Calculated properties

PET-OMat-S (machine-learned potential) run on AgLi3Se2 (Cmme) finished: lowest optical phonon frequency at Γ (imaginary shown as negative) = -77.40 cm^-1
DFT (PBEsol) run on SiO2 (silicon(IV) oxide) (P1) finished: lowest optical phonon frequency at Γ (imaginary shown as negative) = 50.42 cm^-1, mean high-frequency relative permittivity = 2.051, direction-averaged n(0) = 1.432; vs measured: SiO2 (amorphous): electronic permittivity 2.13; SiO2 (amorphous, fused silica): refractive index 1.45 (visible)